We ran DFT-r2SCAN on HfFe2Pd8 (C2/m) and found that its net spin moment is 0.69 μ_B/atom. When AgCuSbO4 (Imma) is calculated with DFT-r2SCAN, the net spin moment is 0.14 μ_B/atom. When Ba2Pu2O7 (Imma) is calculated with DFT-r2SCAN, the net spin moment is 0.00 μ_B/atom. When Cu3PdBr8 (C2/m) is calculated with r2SCAN+rVV10, the net spin moment is 0.00 μ_B/atom. We ran DFT-r2SCAN on MnGa2Al6 (P-62m) and found that its net spin moment is 0.30 μ_B/atom. We ran DFT-r2SCAN on FeIr2Ge4 (C2/m) and found that its net spin moment is 0.00 μ_B/atom. When La2Co2Al (Cmmm) is calculated with DFT-r2SCAN, the net spin moment is 0.00 μ_B/atom. When Hf2CuAl3 (R-3m) is calculated with DFT-r2SCAN, the net spin moment is 0.10 μ_B/atom. When VOBr (Pmmn) is calculated with r2SCAN+U+rVV10, the net spin moment is 0.00 μ_B/atom. We ran DFT-r2SCAN on Gd5Tc2O12 (C2/m) and found that its net spin moment is 0.00 μ_B/atom. We ran DFT-r2SCAN on Hf4TiZn3 (P4/mmm) and found that its net spin moment is 0.00 μ_B/atom. When Fe3Sb(PO4)4 (Pm) is calculated with r2SCAN+U, the net spin moment is 0.00 μ_B/atom. We ran DFT-r2SCAN on Ti2Co3Ge (P63/mmc) and found that its net spin moment is 0.09 μ_B/atom. When MgZr2Cu2 (P4/mbm) is calculated with DFT-r2SCAN, the net spin moment is 0.00 μ_B/atom. We ran r2SCAN+U on CrSnRuO6 (P42nm) and found that its net spin moment is 0.00 μ_B/atom. We ran DFT-r2SCAN on Eu2ZnAl7 (P4mm) and found that its net spin moment is 1.40 μ_B/atom. When Hf4CoNi (I422) is calculated with DFT-r2SCAN, the net spin moment is 0.18 μ_B/atom. We ran DFT-r2SCAN on Ti5Fe6Al (Immm) and found that its net spin moment is 0.00 μ_B/atom. When SrMo(PO4)2 (P-1) is calculated with r2SCAN+U, the net spin moment is 0.00 μ_B/atom. When Ba3NbO6 (P1) is calculated with DFT-r2SCAN, the net spin moment is 0.10 μ_B/atom. When KYb(NH2)4 (C2/c) is calculated with DFT-r2SCAN, the net spin moment is 0.07 μ_B/atom. We ran r2SCAN+U on Sr2FeAmO6 (Fm-3m) and found that its net spin moment is 0.90 μ_B/atom. When Fe2MoAl (Fm-3m) is calculated with DFT-r2SCAN, the net spin moment is 0.00 μ_B/atom. When SrHgNpI6 (P312) is calculated with r2SCAN+rVV10, the net spin moment is 0.00 μ_B/atom. We ran DFT-r2SCAN on CrFeRuGe (F-43m) and found that its net spin moment is 0.00 μ_B/atom. We ran DFT-r2SCAN on V4Rh4Pt5 (I4/m) and found that its net spin moment is 0.00 μ_B/atom. We ran r2SCAN+U+rVV10 on CsYCoBr6 (C2) and found that its net spin moment is 0.33 μ_B/atom. We ran DFT-r2SCAN on LiAc2TcO6 (P21/c) and found that its net spin moment is 0.00 μ_B/atom. When Zr2MnZn (P4/mmm) is calculated with DFT-r2SCAN, the net spin moment is 0.46 μ_B/atom. When Zr2TiPt (P4/mmm) is calculated with DFT-r2SCAN, the net spin moment is 0.00 μ_B/atom. When K4CrCl6 (P4/mnc) is calculated with r2SCAN+U+rVV10, the net spin moment is 0.00 μ_B/atom. We ran DFT-r2SCAN on LaZrAs (I4/mmm) and found that its net spin moment is 0.00 μ_B/atom.